Simulation summary

Q: What does DFT (r2SCAN) give for NaCaIn4 (space group No. 187)?
A: The magnetization M is 0.0 Bohr magnetons per atom.

Q: What does DFT (r2SCAN) give for Fe2Ni9Sb (space group P4/mmm) (remark: the magnetic order is undecided)?
A: The magnetization M is 0.0 Bohr magnetons per atom.

Q: What does DFT (r2SCAN) give for Ca3Pt4Cd8 (space group Fm-3m)?
A: The magnetization M is 0.0 Bohr magnetons per atom.

Task: estimate the DFT (r2SCAN) result for Tb3MgHg2 (space group Cmmm) (remark: 4f moments left out).
Answer: magnetization M 0.0 Bohr magnetons per atom

Task: estimate the DFT (r2SCAN) result for Sc3CoGe3 (space group No. 12) (remark: the magnetic order is undecided).
Answer: magnetization M 0.0 Bohr magnetons per atom

Task: estimate the DFT (r2SCAN) result for Ba2Si3 (space group No. 63).
Answer: magnetization M 0.0 Bohr magnetons per atom

Q: What does HSEsol give for cubic perovskite BaZrO3?
A: The magnetization M is 0.0 Bohr magnetons per atom.

Task: estimate the DFT (r2SCAN) result for YCu2 (space group No. 74).
Answer: magnetization M 0.0 Bohr magnetons per atom